Simulation summary

Y$_{3}$Cu$_{2}$ (#176) (+2% biaxial strain parallel to (11-20)) was studied in DFT (PBEsol), where its atomic volume equals 23 Å3/atom. Within PET-OMat-S (machine-learned potential), Rb$_{2}$PbSnIBr$_{5}$ (#47) is found to have an atomic volume of 43 Å3/atom. Within DFT (PBE), NaLuS2 (R-3m) (+3.6% shear strain between [1-100] and [11-20]) is found to have an average distance from each atom to its closest neighbor of 2.731 angstrom, a shortest bond length from S to its first coordination sphere of 2.681 angstrom and a longest S–X distance (X = first-shell neighbor) of 2.951 angstrom. tetragonal NbHfPb2O6 (P4/mmm) was studied in DFT (PBEsol), where its mass density equals 9.554 g/cm³, its average distance from each atom to its closest neighbor equals 2.196 angstrom, its a-axis length equals 4.078 angstrom, its lattice parameter c equals 8.169 angstrom and its mean distance d$_{avg}$ of the 12 nearest atoms from the Pb site equals 2.886 angstrom.